Calculated properties

At the GGA-PBEsol level, a neutral nickel vacancy (site 1 of 5) in FeNi5 (Amm2, No. 38) (36-atom supercell) shows a DOS within ~0.4 eV of EF of 1.156 states/eV per atom, an electron spin polarization in an energy window around EF of -58.47 %, a net spin magnetic moment per cell of 34.34 μB and a largest atomic spin magnetic moment of 2.717 μB.
At the N12 level, the NbMo4(010) surface (Fmmm, No. 69) (thickness t = 9.0 Å) (remark: doubtful: it includes the strain energy of another functional's geometry) shows a surface energy of 2.97 J/m².
According to HSE, the NiSiP2(11-20) surface (P3m1, No. 156) (thickness t = 5.2 Å) (remark: doubtful) has a calculated bandgap of 0.32 eV.
At the GGA-PBEsol level, Cs2RbKCd4P4 (C2/m, No. 12) shows a directionally averaged hole effective mass (harmonic mean) of 0.080 mₑ and a mixing energy relative to CsKCd2P2 and CsRbCd2P2 in the P-3m1 structure of 1.626 meV/atom.
According to B1WC, InAl3PSb3 (Pmm2) has a calculated widest DOS gap near the Fermi level EF of 1.213 eV and a calculated HOMO-LUMO energy gap ΔEHL of 1.213 eV.
At the GGA-PBEsol level, a neutral palladium vacancy in Zr6PdIn (Pm-3, No. 200) (32-atom supercell) shows a DOS within ~0.4 eV of EF of 1.064 states/eV per atom.
According to BEEF-vdW, the Li2AuSn2(001) surface (I4_1/amd, No. 141) (thickness t = 9.8 Å) has a workfunction of 4.06 eV.
According to rMS-RPBEl, Cs2PbSbH (P2_1/m, No. 11) has a directionally averaged hole effective mass (harmonic mean) of 0.678 mₑ.
According to HSE, a (001) film of Fe2Pt (about 11 Å thick) has a calculated bandgap of 0.00 eV.
According to r2SCAN+rVV10, Sn substituting for Bi in a sheet of SiBiTe3 (1 in 6) (remark: doubtful: it includes the strain energy of another functional's geometry) has a ΔE_sub of 0.28 eV.
At the HSEsol level, a (11-20) thin film of Y2CF2 (ca. 7 Å thick, in the ordered crystal's own setting, outermost Y sites occupied by Lu) shows a calculated minimum direct band gap of 1.988 eV.
At the DFT-LDA level, an antimony-for-selenium substitution (site 2 of 4) in In5Ga3Se4S4 (P1, No. 1) (substituted fraction x = 1/8) shows a calculated HOMO-LUMO energy gap ΔEHL of 0.000 eV.